Computed values

r²SCAN run on monoclinic WHfN (Cm), keeping the TiWN lattice finished: mean distance to the nearest neighbour = 2.060 Å, mean distance from the Hf site to its 3 nearest neighbours = 2.110 Å
GGA-PBE run on monoclinic GeSi2N4 (P21/m), +2.4% [001] uniaxial strain, lateral dimensions fixed finished: mean distance to the nearest neighbour = 1.771 Å, shortest distance from Si to its first shell of neighbours = 1.751 Å, longest distance from Si to its first shell of neighbours = 1.774 Å
LDA run on orthorhombic ZnMgF4 (Cmmm), (001) biaxial strain, ε∥ = -2.25%, ε⊥ = 0 finished: mean distance to the nearest neighbour = 1.925 Å, shortest distance from Mg to its first shell of neighbours = 1.904 Å, longest distance from Mg to its first shell of neighbours = 1.956 Å
GGA-PBEsol run on rhombohedral NiCoSi4 (R-3m), (0001) biaxial strain, ε∥ = +3%, ε⊥ = 0 finished: mean distance to the nearest neighbour = 2.325 Å, shortest distance from Si to its first shell of neighbours = 2.293 Å, longest distance from Si to its first shell of neighbours = 2.744 Å